Calculated properties

We ran PBEsol on Ba1 Ge2 Ir1 Ru1 (I-4m2, #119) and found that its minimum optical phonon frequency ω_min at the Γ point (imaginary modes negative) is 100.6 cm^-1, its phonon-limited in-plane resistivity ρab at 300 K is 32.47 μΩ·cm, its phonon-limited resistivity along the c axis at 300 K is 12.88 μΩ·cm, its λ is 0.241 and its conduction-electron mean free path at 300 K is 10.12 nm. We ran r2SCAN on Br6 K2 Lu1 Rb1 (R3, #146) and found that its minimum optical phonon frequency ω_min at the Γ point (imaginary modes negative) is 37.76 cm^-1, its average ε∞ is 2.572, its zero-frequency electronic refractive index (directional average) is 1.604 and its Δn (ne − no) is -0.002. We ran LDA on In1 N4 Sc2 Y1 (Cmmm, #65) and found that its minimum optical phonon frequency ω_min at the Γ point (imaginary modes negative) is 121.7 cm^-1. When Al7 N3 P2 Sb2 (R3m, #160) is calculated with r2SCAN, the minimum optical phonon frequency ω_min at the Γ point (imaginary modes negative) is -29.25 cm^-1.